Computed values

r2SCAN+rVV10 gives the reaction Mo(NMe2)4 → C8H23MoN4* + H* (by C-H scission, on the surface's metal atoms; Mo(NMe2)4 = tetrakis(dimethylamido)molybdenum) at a full inhibitor layer of bis(dimethylamino)dimethylsilane (bound by SiMe2(NMe2)2 → SiC4H12N* + C2H6N*; 1.1 per nm²) on bare TiN(100) (1.78 nm² cell) (remark: its electronic state is in doubt) a Bader charge of the reacting Ti atom at the transition state of 1.83 e, a Bader charge of the reacting C atom at the transition state of 0.12 e and a Bader charge of the reacting H atom at the transition state of -0.26 e.